{"compound": "bare Cu(110)", "system": "C atom (in C2H6N; bonded to 3 H and N; one of 2 alike) of the adsorbed product of the step SiMe3(NMe2) → SiMe3* + NMe2*, coverage 0.93 per nm²", "method": "r²SCAN on r²SCAN+rVV10 geometries", "remark": "the product may have lower forms", "Bader atomic charge q(C) in the electronic ground state [e]": 0.38, "atoms-in-molecules (AIM) charge on C with the core vacancy present and its charge counted [e]": -0.75, "Bader electron gain ΔN of the adsorbate in response to core ionization (overestimates the transferred charge)": 0.53}
{"compound": "4H-carborundum", "space_group": "P6₃mc", "system": "Al(C), 4H polytype, charge -1, on the C site with 4 Si at 1.89 Å, atom: C with 4 Si at 1.84 to 1.89 Å, 3.2 Å from the defect", "method": "DFT (r2SCAN)", "remark": "metastable, as the same atoms form a lower defect", "ground-state q_Bader(C) [e]": -2.75, "Δq_Bader(C) relative to the pristine bulk [e]": -0.02}
{"compound": "α-cristobalite SiO₂(101) slab carrying 4.9 OCH₃ per nm² of surface", "system": "C atom (in CH3; bonded to 3 H, and to C of the surface) of reacted GaMe3 (split into C2H6Ga (on O) and C2H6 (with CH3 from the slab, with no bond to the surface)), areal coverage of 0.61 per square nanometer", "method": "r²SCAN on r²SCAN+rVV10 geometries", "remark": "other products may be lower", "Bader atomic charge q(C) in the electronic ground state [e]": 0.00, "atoms-in-molecules (AIM) charge on C with the core vacancy present and its charge counted [e]": -1.09, "Bader electron gain ΔN of the adsorbate in response to core ionization (overestimates the transferred charge)": 0.62}
{"compound": "CH₃-terminated Si(111) (one CH₃ per surface Si atom)", "system": "C atom (in C2H4; bonded to 2 H and C, and to Si of the surface) of reacted C2H4 (turned into C3H7 (with CH3 from the slab, on Si)), areal coverage of 0.87 per square nanometer", "method": "r²SCAN on r²SCAN+rVV10 geometries", "remark": "other products may be lower", "Bader atomic charge q(C) in the electronic ground state [e]": -0.64, "atoms-in-molecules (AIM) charge on C with the core vacancy present and its charge counted [e]": -1.38, "Bader electron gain ΔN of the adsorbate in response to core ionization (overestimates the transferred charge)": 0.47}